Simulation summary

[RPBE] intermetallic Hf₃Zr₃Os₄Hg₃ (I4mm), (110) surface plane, slab: large: ΔE_H (RPBE) = -0.85 eV
[DFT-r2SCAN] monoclinic lithium boronitride, neutral B vacancy, B-rich: defect formation energy = 5.1 eV
[DFT-r2SCAN] Na₂LiAgO₂ (sodium lithium silver oxide) (Ibam): cell volume per atom = 13 Å3/atom
[DFT-HSE06] K3Er2IrS6 (C2/m) (remark: 4f levels left out): theoretical E_g^dir = 2.98 eV, theoretical band gap in the presence of spin-orbit coupling = 2.92 eV
[DFT-r2SCAN] intermetallic HfSn₂ (Fddd): formation enthalpy = -0.2 eV per atom
[r2SCAN+rVV10] CsSc₁₂As₆Te₉ (P6̄2m): cell volume per atom = 28 Å3/atom
[band alignment in G0W0 (on r2SCAN's bands)] LiGaTe₂ (lithium gallium ditelluride) (Pna2₁), (010) surface plane, against: water: CBM energy above the H⁺/H₂ redox level at pH 7 (G₀W₀) = 0.37 eV, G0W0 driving force for oxygen evolution at pH 7 = 1.30 eV, lower of the HER and OER driving forces at pH 7 (G0W0) = 0.37 eV
[DFT-HSE06] CsLiI₂ (cesium lithium iodide) (Cmc2₁): theoretical E_g^dir = 4.78 eV, theoretical band gap in the presence of spin-orbit coupling = 4.55 eV
[DFT-PBEsol] intermetallic Zr₂Cd₃ (I4/mmm), (001) surface plane: vacuum work function = 3.9 eV
[DFT-r2SCAN] Ba₁₀CuB₅N₁₂ (I4̄2m), (100) surface plane (remark: may be polar): E_surf = 0.8 J/m²
[DFT-HSE06] ScAl₃C₃ (scandium aluminum carbide) (Pnma): theoretical bandgap = 0.9 eV
[DFT-r2SCAN] WO₃ (tungstic oxide) (Pbcm), (101̄) surface plane: ionization energy = 8.2 eV
[r2SCAN+rVV10] Zr₄VMo₁₂SbO₄₈ (P3): formation enthalpy = -2.4 eV per atom
[DFT-r2SCAN] Li4ScHf2N5 (P21/c): cell volume per atom = 10 Å3/atom
[DFT-HSE06] Zn₈(NH₂)₃(OH)₂F₁₁ (P1): formation enthalpy = -1.6 eV per atom
[DFT-HSE06] Sn₁₃Ge₄ (tin germanide) (Fd3̄m): theoretical E_g^dir = 0.92 eV, theoretical band gap in the presence of spin-orbit coupling = 0.89 eV
[DFT-r2SCAN] CoTiN₂ (cobalt titanium nitride) (I4̄2d): mass density = 4.90 g/cm^3, cohesive energy = 5.60 eV per atom
[DFT-r2SCAN] Sn₆SiO₈ (P6₃mc): electron DOS mass = 1.00 m_e, valence-band DOS effective mass = 11.63 m_e, minimum CB to CB+1 separation ΔE_min around the CBM = 0.55 eV, lightest principal electron mass = 0.46 m_e, heaviest principal electron mass = 0.55 m_e, abs(E_c↑ − E_c↓) = 0.00 eV
[r2SCAN+U] Cs₃VMo₂(SO₄)₆ (C2/m): maximum on-site magnetic moment = 1.77 μ_B, saturation magnetisation μ_0M_s = 0.00 T, energy of the lowest non-ferromagnetic order relative to the ferromagnetic state = -2 meV per magnetic atom
[r2SCAN+rVV10] Bi₄O₄Se₃ (Amm2): mass density = 8.78 g/cm^3, energy relative to competing phases = 55 meV/atom, cohesive energy = 3.66 eV per atom
[DFT-HSE06] Rb₁₅Ga(BF₄)Br₉Cl₆ (R3m): theoretical E_g^dir = 5.12 eV, theoretical band gap in the presence of spin-orbit coupling = 5.03 eV
[DFT-r2SCAN] intermetallic EuYPd₆ (P4/mmm): mass density = 10.41 g/cm^3, energy relative to competing phases = 20 meV/atom, cohesive energy = 4.59 eV per atom, density of states at the Fermi energy = 0.85 per eV per atom
[r2SCAN+U] NiSc₂TiO₆ (nickel scandium titanium oxide) (R3): formation enthalpy = -3.2 eV per atom
[r2SCAN+rVV10] In₇P₅Te₃ (R3m): hydrogenic donor binding energy = 7.3 meV, effective Bohr radius of a hydrogenic donor = 74.5 Å, static relative permittivity ε_r screening a point charge = 13.3
[r2SCAN+rVV10] CsCdAl3Sn2Ge6Te4 (R-3m): net spin moment = 0.0 μB/atom
[DFT-r2SCAN] intermetallic Ca₄AgZn₃ (Pmm2), (001) surface plane: E_surf = 0.5 J/m²
[r2SCAN+rVV10] Ga₂AlGe₃As₃O₁₈ (P4₂nm): mass density = 5.99 g/cm^3, energy relative to competing phases = 4 meV/atom, cohesive energy = 4.94 eV per atom
[r2SCAN+rVV10] Ba₄As₂Te (Pnma): net spin moment = 0.0 μB/atom
[DFT-r2SCAN] D03 TbMg₃: elastic shear modulus = 30 GPa, Young's modulus (Y) = 73 GPa
[learned potential, on a structure that it relaxed and DFT didn't] NaIr₂Si₂ (sodium iridium silicide) (I4/mmm), (001) surface plane, slab: large: CO adsorption energy E_ads by machine-learned force field (MLFF-optimised geometry, not re-optimised with DFT) = -0.27 eV
[r2SCAN+D4] intermetallic La₂PtAuBi₂ (P3̄m1): mass density = 11.04 g/cm^3, energy relative to competing phases = 81 meV/atom, density of states at the Fermi energy = 0.32 per eV per atom
[DFT-HSE06] NaBa₂AgTe₂F₂ (P4̄m2): theoretical bandgap = 2.8 eV